Computed values

With DFT-HSE06, we obtain for TaV<sub>2</sub>Rh<sub>3</sub>Ni<sub>6</sub> (space group C2/m) a formation energy per atom of -0.31 eV/atom.